DFT results

formula  symmetry  functional  result
Zr3HgAl  Cmmm  isotropic Eliashberg theory in r²SCAN  isotropic Eliashberg Tc (r2SCAN) 1.0 K
KScCr2O8  P-3, no. 147  DFT (r2SCAN)  net spin moment 0.00 μB per atom
TaNbSe2S4  P21/m, no. 11  PET-MAD, harmonic (on a structure that the potential relaxed and DFT didn't)  lowest Γ-point optical phonon frequency from a machine-learned potential (negative if imaginary) 46 cm⁻¹; ML-potential frequency of the top Gamma-point phonon excluding the LO shift 489 cm⁻¹; lowest cell-doubling zone-boundary phonon frequency (MLIP, imaginary modes shown as negative) 15 cm⁻¹; MLIP minimum phonon frequency ω_min (negative if imaginary, otherwise 0) 0 cm⁻¹; MLIP maximum phonon frequency 491 cm⁻¹; average vibrational frequency calculated with a machine-learned force field 209 cm⁻¹
La2NiPd5  P4/mmm, no. 123  DFT (PBEsol)  ωln 11.8 meV; product λ⟨ω²⟩ of EPC constant and mean square phonon frequency 26 meV²
AuSb8  P-3m1  DFT (r2SCAN)  density 7.46 g cm⁻³; E_compound − E_competing phases 50 meV per atom; cohesive energy (E_coh) 2.61 eV atom⁻¹; total DOS at the Fermi energy 0.31 per eV per atom
lithium aluminum selenide (LiAlSe2)  I-42d, no. 122  a calculation of effective masses (r²SCAN on HSE06's structure, without spin-orbit coupling)  hole effective mass in the lightest direction 0.93 m0; effective hole mass mh* along the direction of largest mass 1.30 m0; vertical energy spacing from the valence band edge to the next band below 0.18 eV; smallest vertical gap to the next band up among states near the conduction band edge 0.18 eV; closest approach in energy of the top valence band to the next lower band around the VBM 0.11 eV
PbFCl-type strontium fluoroiodide  -  hybrid DFT (HSE06)  calculated min. direct gap 5.47 eV
AcSbTe3Se  P4/nmm, no. 129  r²SCAN+rVV10  ΔE for the lowest-energy site swap of two unlike atoms -0.15 eV
LiNbWO6  R3, no. 146  DFT (r2SCAN)  density 6.01 g cm⁻³; E_compound − E_competing phases 12 meV per atom; cohesive energy (E_coh) 6.24 eV atom⁻¹
Ag5VS4Cl2  Amm2, no. 38  r²SCAN+rVV10  calculated bandgap energy 0.64 eV
Rb3PtSb  Cmcm, no. 63  r²SCAN+rVV10  calculated bandgap energy 0.00 eV
CaIn7Sn  Fmm2  r²SCAN, for the best-conducting or the mean polarisation  energy ħω_pl of the lowest plasma resonance (highest-conductivity or mean polarisation) 11.57 eV